Calculated properties

Calculations on a (001) slab of AlFe3Mn4 (P4mm) (slab: large) with RPBE yield an energy of hydrogen adsorption with the revised Perdew–Burke–Ernzerhof (RPBE) functional of -0.279 eV. Calculations on CoMgOS (P63mc) with r2SCAN+rVV10 yield a shear modulus of 28 GPa and a Young's modulus of elasticity of 75 GPa. Calculations on a (001) slab of Co5GaMn6 (Cmmm) with r2SCAN yield a specific surface energy of 2.00 J/m2. With r2SCAN, we obtain for Hf4CN2 (C2/c) a ρ_calc of 13.20 g/cm3, an energy relative to competing phases of 22 meV atom⁻¹, a cohesive energy per atom of 7.61 eV atom⁻¹ and a N(E_F) of 0.38 per eV per atom. Calculations on FeTa8 (I4/mmm) with r2SCAN yield a ρ_calc of 16.07 g/cm3, an energy relative to competing phases of 51 meV atom⁻¹, a cohesive energy per atom of 7.57 eV atom⁻¹ and a N(E_F) of 1.03 per eV per atom. Calculations on a (112) slab of Au3Pd (I4/mmm) with r2SCAN yield a specific surface energy of 1.06 J/m2. With r2SCAN, we obtain for a (001) slab of Cu5Ga9Se16 (P-4m2) (remark: may be polar) a specific surface energy of 0.53 J/m2. Calculations on Hg27S26Br (F-43m) with HSEsol yield an average volume per atom of 25.4 Å3/atom. With RPBE, we obtain for a (11-1) slab of PSe5Zr4 (C2/m) a non-dissociative N2 adsorption energy with the RPBE functional of -0.12 eV. Calculations on ordered InTe0.5Se0.5 (P-3m1) with HSE06 yield a calculated VBM–CBM gap of 0.92 eV. Calculations on F8Nb2O (C2/m) with r2SCAN yield a magnetic moment per atom of 0.00 Bohr magnetons per atom. When Cu2GeSe4Sr (Ama2) is measured, the density is 5.279 g/cm³ (orthorhombic, single crystal, from X-ray cell). With r2SCAN+rVV10, we obtain for Cu2GeSe4Sr (Ama2) a ρ_calc of 5.34 g/cm3, an energy relative to competing phases of 13 meV atom⁻¹ and a cohesive energy per atom of 3.94 eV atom⁻¹. With r2SCAN+U, we obtain for Mg2MoO4 (Pbca) a shear modulus of 69 GPa and a Young's modulus of elasticity of 181 GPa. Calculations on a (001) slab of CaCd2Hg (Cmcm) with r2SCAN yield a specific surface energy of 0.68 J/m2. Calculations on a (107) slab of Mo3Ta2 (I4/mmm) with r2SCAN yield a specific surface energy of 3.18 J/m2. With r2SCAN, we obtain for Be_i in Mg4PdY (Pmma) an interstitial beryllium binding energy of -1.06 eV, a relaxation volume of one Be interstitial of 8.8 Å^3 and a net cell magnetic moment change ΔM for one added Be atom of 0.00 μB. Calculations on Ba16NbP7O24N8 (Cm) with r2SCANh yield an average volume per atom of 16.4 Å3/atom. With r2SCAN, we obtain for FNiO3Sr2 (I4mm) an average volume per atom of 13.1 Å3/atom. Calculations on CrGeO4 (I41md) with r2SCAN yield a ΔH_f of -1.98 eV atom⁻¹. With the study of doping limits (r2SCAN+rVV10, against HSE06's band edges), we obtain for CsCuSe4 (P212121) an E_F − E_V at the p-type doping limit of -0.40 eV. With the study of adsorption in HSE06 (starting from r2SCAN's structures), we obtain for a (110) slab of CaGa3Ir (Pm-3m) (remark: on one of two sides that nearly tie) a hydrogen adsorption energy calculated with the HSE06 hybrid functional of -0.63 eV and a ΔΔE_ads(H − S) from HSE06 hybrid DFT of 1.33 eV. With r2SCAN+rVV10, we obtain for a (110) slab of Ru2SbSc (Fm-3m) a work function Φ of 4.11 eV. Calculations on SrGaAlSe4 (P4/nbm) with r2SCAN+rVV10 yield a shear modulus of 23 GPa and a Young's modulus of elasticity of 56 GPa. With r2SCAN, we obtain for Co2Ge (Pnma) a γ (most stable face and termination) of 1.27 J/m2. Calculations on a (310) slab of Cu3Sb4Sc3 (I-43d) with r2SCAN (remark: may be polar) yield a specific surface energy of 0.87 J/m2. With RPBE, we obtain for a (001) slab of Ta4TiW3 (Pmmm) an energy of hydrogen adsorption with the revised Perdew–Burke–Ernzerhof (RPBE) functional of -0.963 eV. Calculations on Ba2Ga6O11 (Pnnm) with a calculation of effective masses (r2SCAN on HSE06's structure, without spin-orbit coupling) yield an energy separation between the CBM and the opposite-spin conduction band edge of 0.00 eV, a splitting between the lowest and next conduction bands at the conduction band minimum of 0.65 eV, a minimum splitting between the top two valence bands near the VBM of 0.00 eV, a m_h* along the lightest direction of 6.09 mₑ, an energy separation between the VBM and the opposite-spin valence band edge of 0.00 eV and an energy separation to the next band at the valence band maximum of 0.00 eV. With r2SCAN+rVV10, we obtain for a (331) slab of HgIn4Te3 (P-43m) a specific surface energy of 0.39 J/m2. With r2SCAN, we obtain for a (301) slab of olivine GeLiO4Sc a specific surface energy of 1.23 J/m2. With the study of adsorption in HSE06 (starting from r2SCAN's structures), we obtain for a (110) slab of BaO3Zn2 (Cmc21) (slab: large) a ΔE_ads(OH) at the HSE06 level of 1.41 eV. Calculations on RhScSi2 (Pnma) with r2SCAN yield a γ (most stable face and termination) of 1.57 J/m2 and a work function Φ for the most stable facet and termination of 4.31 eV. With r2SCAN, we obtain for Va_Cu^{0} in CuPtS2 (C2/m) (Cu-rich growth conditions) an energy of formation of 0.05 eV.